Computed values

DFT (PBEsol) predicts that PdCuIn2 in #225 has a density of states within about 0.2 eV of the Fermi level of 0.235 states/eV per atom and a mean Fermi velocity of 11.84 10⁵ m/s.
DFT (r2SCAN) gives Sr2TlGa3P4 in #8 (remark: doubtful: the gap is so narrow that the bands may be inverted) a hole mass (harmonic mean over directions) of 0.112 m_e.